Computed values

* Ba5Ru2O9(O2) (space group C2/c), (001) surface: r²SCAN γ_surf 0.71 J/m^2
* BiSnSe2Br (space group C2/m), (101) surface: r2SCAN+rVV10 γ_surf 0.27 J/m^2